titanium disilicide (TiSi2) (Fddd), diffusion of interstitial Ir, a is the shortest and c the longest lattice vector; DFT-r2SCAN; q_Bader(Ir) at the transition state: -1.76 e; local magnetic moment on Ir in the transition state: 0 μ_B; defect relaxation volume in the saddle-point configuration: 21.6 Å³; closest Ir-Si contact in the saddle-point configuration: 2.32 Å; closest Ir-Ti contact in the saddle-point configuration: 2.52 Å
extra Ir atom in H-free amorphous silicon oxycarbide with 9% C, q = 0, ensemble mean over amorphous models, lowest-energy site in each; DFT-r2SCAN (remark: the glass is a bond-switching model); QB(Ir): -0.60 e; net magnetic moment (spin): 1 μ_B
zirconium diboride (ZrB2) (P6/mmm), Zr-site Ir; DFT-r2SCAN; net Bader charge of iridium: -0.47 e; Ir magnetic moment: 0 μ_B; V_rel: -0.8 Å³; minimum Ir-B distance: 2.24 Å
MoN (Pnma), Ir migration by the interstitial mechanism, axes b < c < a; DFT-r2SCAN; q_Bader(Ir) at the transition state: -0.18 e; local magnetic moment on Ir in the transition state: 0 μ_B; defect relaxation volume in the saddle-point configuration: 25.0 Å³; closest Ir-N contact in the saddle-point configuration: 1.83 Å; closest Ir-Mo contact in the saddle-point configuration: 2.26 Å
pristine Ir(111), surface Ir atom (bonded to H and 9 Ir, and to C and B of the adsorbate; 0.1 Å above the adsorbate-free surface's top heavy atom; one of 3 alike) beside intact adsorbed BMe3, 0.98 nm⁻² coverage; r²SCAN on r²SCAN+rVV10 geometries (remark: at best metastable, as a reacted form is lower); Bader charge on Ir in the ground state: 0.01 e; Bader charge of Ir with the core hole (hole charge included): -0.13 e